DFT results

Compound	Case	Method	Remark	Result
Ru(CO)3/Ru(10-11)	-	rev-vdW-DF2	this method missed its lab check; a ligand is bound by another atom than usual	formation energy relative to Ru(s), CH4(g), H2O(g) and H2(g) 3.34 eV
MoF2 adsorbed on Mo(111)	-	optB88-vdW//rev-vdW-DF2	the same calculation in rev-vdW-DF2 missed its lab check	formation energy relative to Mo(s), HF(g) and H2(g) -3.33 eV
ring-C5 adsorbed on Ir(211)	ring-C5: a ring of bare carbon atoms	optB88-vdW//rev-vdW-DF2	the same calculation in rev-vdW-DF2 missed its lab check	formation energy referenced to gas-phase CH4 and H2 9.23 eV
Rh(cyclo[C(CHCH3)CHCHCHCH])(chd) adsorbed on Rh(111)	chd: 1,3-cyclohexadiene	RPBE//rev-vdW-DF2	the same calculation in rev-vdW-DF2 missed its lab check	formation energy relative to Rh(s), CH4(g) and H2(g) 15.51 eV
Cl on O's site in amorphous InGaZnO4 of low density (5.53 g/cm³)	at an O site originally bonded to In at 2.14 Å, In at 2.18 Å, In at 2.25 Å, In at 2.26 Å, Fermi level at the conduction band minimum, against ½Cl2 and ½O2	HSE06 (relaxed in HSE06)	a learned potential made the glass; not checked against measurements; one site in one model	ΔEf (charge +1) 0.92 eV